Compound  Symmetry  Case  Functional  Remark  Highest phonon wavenumber at q = 0 (without LO–TO splitting) [cm^-1]
Zr$_{2}$Ir$_{3}$CuSi$_{4}$  P-4m2, No. 115  -  PET-OMat-S (machine-learned potential)  without LO-TO splitting  439
SnPb$_{4}$S$_{3}$Se$_{2}$  I4/mmm, No. 139  -  DFT (PBEsol)  without LO-TO splitting  209
C$_{14}$H$_{24}$N$_{2}$NiO$_{15}$P$_{4}$  C2/c, No. 15  at 0.5 GPa  rVV10  without LO-TO splitting  3283
SnMgSSe  -  ultrathin sheet, in-plane strain: +2.25%, biaxial  vdW-DF-cx  without LO-TO splitting  400
C$_{4}$H$_{7}$BrINS$_{2}$  Cc, No. 9  at 3 GPa  PET-OMAD-S+D3(BJ) (machine-learned potential)  without LO-TO splitting  3087
CH$_{4}$N$_{2}$O  P2$_{1}$2$_{1}$2, No. 18  at 2 GPa  rVV10  without LO-TO splitting  3480
C$_{5}$H$_{8}$BrIN$_{2}$OSe  P-1, No. 2  -  HSE06+D3(BJ)  without LO-TO splitting  3452
CaCdGa$_{3}$  I-4m2, No. 119  -  hybrid DFT (HSE06)  without LO-TO splitting  248
CdSiCl$_{6}$  R-3, No. 148  -  PET-MAD-S 1.6 (machine-learned potential)  without LO-TO splitting  369
Sr2LuAsO6  C2/m  -  DFT (PBEsol)  without LO-TO splitting  773
TiNb$_{3}$B$_{4}$  Pmm2, No. 25  -  DFT (PBEsol)  without LO-TO splitting  673
C20H10N2  P-1  at 6 GPa  rVV10  doubtful: the cell isn't fully relaxed; without LO-TO splitting  3208
YV2O6  C2/m  -  SevenNet-0 (machine-learned potential)  doubtful: it relaxed to a cell whose proportions differ from the given one's by over 8%; without LO-TO splitting  913
Ca2LaIr  Cmcm  -  SevenNet-0 (machine-learned potential)  without LO-TO splitting  170
Au$_{2}$GeSe$_{3}$  Cm, No. 8  -  DFT (PBEsol)  without LO-TO splitting  240
TiMo7  Cmmm  -  SevenNet-l3i5 (machine-learned potential)  without LO-TO splitting  233